[TASK] O-vacancy defect with NH added, near the a-La2O3/a-SiO2 heterointerface, within non-crystalline La2O3, 0.5 Å from interface no. 1 (remark: one site in one model; a metastable level in HSE06; the passivant doesn't stay bonded at the defect; includes a wider rearrangement of the stack; involves a charge at which the stack's own anions bond to each other; an unsure charge correction; its depth differs with its charge; the same calculation in HSE06 missed its lab check): ε(+5/+4) − E_VBM, a-La2O3 = 1.06 eV
[TASK] oxygen vacancy near the a-La2O3/a-HfO2 interface, mixed Hf/La coordination (2 Hf, 2 La), 0.5 Å inside a-HfO2 from interface 1 (remark: one site in one model; the glass itself may hold the carrier; the same calculation in HSE06 missed its lab check): ε(-1/-2) − E_VBM, a-La2O3 = 3.96 eV